{"formula": "c-Zr3N4", "sg": "I-43d", "case": "Cu atom occupying a Zr lattice site (Cu_Zr), x_Cu = 4.17%", "xc": "DFT (r2SCAN)", "a-axis lattice constant [angstrom]": 6.777, "average distance from the dopant site to its 8 nearest neighbors [angstrom]": 2.354, "relative change in volume per atom [%]": 0.051}
{"formula": "TaNbN", "sg": "P-3m1", "case": "Zr atom occupying a Nb lattice site (Zr_Nb), 1 out of 8", "xc": "DFT (r2SCAN)", "a-axis lattice constant [angstrom]": 3.110, "c-axis length [angstrom]": 9.777, "average distance from the dopant site to its 3 nearest neighbors [angstrom]": 2.211, "relative change in volume per atom [%]": 1.010}
{"formula": "K2NiF4-type Ca2SiO4", "lab value": "a = 3.564, c = 11.66 Å (α_HP)", "xc": "DFT (r2SCAN)", "a-axis lattice constant [angstrom]": 3.570, "c-axis length [angstrom]": 11.68}
{"formula": "ZrCu4Al8", "sg": "Immm", "xc": "DFT (r2SCAN)", "a-axis lattice constant [angstrom]": 5.045, "cell parameter along the b axis [angstrom]": 8.633, "c-axis length [angstrom]": 8.633}
{"formula": "Mg12PtIn3", "sg": "P4/mmm", "case": "Hg atom occupying an In lattice site (Hg_In) (site 2 of 2), 1 out of 6", "xc": "DFT (r2SCAN)", "a-axis lattice constant [angstrom]": 4.362, "c-axis length [angstrom]": 17.48, "average distance from the dopant site to its 12 nearest neighbors [angstrom]": 3.118, "relative change in volume per atom [%]": -0.743}
{"formula": "AgAlO2", "sg": "P6_3/mmc", "case": "Ru atom occupying an Ag lattice site (Ru_Ag), 1 out of 8", "xc": "DFT (r2SCAN)", "a-axis lattice constant [angstrom]": 2.876, "c-axis length [angstrom]": 12.26, "average distance from the dopant site to its 2 nearest neighbors [angstrom]": 2.026, "relative change in volume per atom [%]": -0.255}
{"formula": "CmPd3", "sg": "Pm-3m", "xc": "DFT (PBEsol)", "a-axis lattice constant [angstrom]": 4.089}
{"formula": "NaAg2PS4", "sg": "I-42m", "xc": "DFT (r2SCAN)", "a-axis lattice constant [angstrom]": 6.133, "c-axis length [angstrom]": 9.549}
{"formula": "CoAl5", "sg": "I4/mcm", "xc": "DFT (PBEsol)", "a-axis lattice constant [angstrom]": 6.198, "c-axis length [angstrom]": 9.524}
{"formula": "Sc2TiGa9", "sg": "P4/mmm", "case": "Si atom occupying a Ga lattice site (Si_Ga) (site 4 of 4), 1 out of 18", "xc": "DFT (r2SCAN)", "a-axis lattice constant [angstrom]": 4.026, "c-axis length [angstrom]": 12.09, "average distance from the dopant site to its 12 nearest neighbors [angstrom]": 2.824, "relative change in volume per atom [%]": -0.226}
{"formula": "Cs2MnFeC6N6", "sg": "I4/mmm", "xc": "DFT (PBEsol)", "a-axis lattice constant [angstrom]": 7.012, "c-axis length [angstrom]": 9.916}
{"formula": "Hf5CN4", "sg": "I4/mmm", "xc": "DFT (r2SCAN)", "a-axis lattice constant [angstrom]": 3.214, "c-axis length [angstrom]": 22.79, "ρ [g cm⁻³]": 13.55, "mean NN distance [angstrom]": 2.266, "minimum nearest-neighbour distance [angstrom]": 2.261}
{"formula": "PtAgO2", "sg": "P2/m", "case": "Pd atom occupying an Ag lattice site (Pd_Ag) (site 2 of 2), 1 out of 6", "xc": "DFT (r2SCAN)", "a-axis lattice constant [angstrom]": 6.172, "cell parameter along the b axis [angstrom]": 3.094, "c-axis length [angstrom]": 6.356, "average distance from the dopant site to its 2 nearest neighbors [angstrom]": 2.096, "relative change in volume per atom [%]": -0.558}
{"formula": "Ti3WAl2C2", "sg": "P3m1", "case": "Zr atom occupying a Ti lattice site (Zr_Ti) (site 2 of 3), 1 out of 12", "xc": "DFT (r2SCAN)", "a-axis lattice constant [angstrom]": 3.048, "c-axis length [angstrom]": 13.71, "average distance from the dopant site to its 3 nearest neighbors [angstrom]": 2.230, "relative change in volume per atom [%]": 1.615}
{"formula": "CoPt3", "sg": "Pm-3m", "case": "Ga atom occupying a Pt lattice site (Ga_Pt), 1 out of 24", "xc": "DFT (PBEsol)", "a-axis lattice constant [angstrom]": 3.827, "average distance from the dopant site to its 12 nearest neighbors [angstrom]": 2.694, "relative change in volume per atom [%]": -0.255}
{"formula": "MgHf2Ga9", "sg": "P4/mmm", "xc": "DFT (r2SCAN)", "a-axis lattice constant [angstrom]": 4.059, "c-axis length [angstrom]": 12.43}
{"formula": "Ba6S5Te", "sg": "C2/m", "xc": "hybrid DFT (HSE06)", "a-axis lattice constant [angstrom]": 7.990, "cell parameter along the b axis [angstrom]": 13.83, "c-axis length [angstrom]": 7.979}
{"formula": "Mg5ZnO6", "sg": "R3", "case": "Al substituting for Mg (site 3 of 3), 1 in 20", "xc": "DFT (r2SCAN)", "a-axis lattice constant [angstrom]": 5.663, "c-axis length [angstrom]": 15.34, "average distance from the dopant site to its 4 nearest neighbors [angstrom]": 1.800, "relative change in volume per atom [%]": 0.298}
{"formula": "SrBi2S4", "sg": "R-3m", "xc": "r2SCAN+D3(BJ)", "a-axis lattice constant [angstrom]": 4.088, "c-axis length [angstrom]": 38.40}
{"formula": "B3Si", "sg": "C2/m", "case": "Hg atom occupying a B lattice site (Hg_B) (site 4 of 4), 1 out of 48", "xc": "DFT (r2SCAN)", "a-axis lattice constant [angstrom]": 10.71, "cell parameter along the b axis [angstrom]": 12.57, "c-axis length [angstrom]": 6.284, "average distance from the dopant site to its 6 nearest neighbors [angstrom]": 2.231, "relative change in volume per atom [%]": 2.919}
{"formula": "Sc2IrPd3Si4", "sg": "P-4m2", "xc": "DFT (r2SCAN)", "a-axis lattice constant [angstrom]": 3.903, "c-axis length [angstrom]": 10.45}
{"formula": "MnCoPt6", "sg": "P4/mmm", "xc": "DFT (r2SCAN)", "remark": "not the ground state", "a-axis lattice constant [angstrom]": 3.889, "c-axis length [angstrom]": 7.792}
{"formula": "SrPd4Si", "sg": "Pmma", "xc": "DFT (r2SCAN)", "a-axis lattice constant [angstrom]": 7.896, "cell parameter along the b axis [angstrom]": 3.822, "c-axis length [angstrom]": 7.159}
{"formula": "TaNb2MoS8", "sg": "P-6m2", "case": "Sb atom occupying a Ta lattice site (Sb_Ta), 1 out of 4", "xc": "rVV10", "a-axis lattice constant [angstrom]": 3.360, "c-axis length [angstrom]": 24.62, "average distance from the dopant site to its 6 nearest neighbors [angstrom]": 2.649, "relative change in volume per atom [%]": 1.470}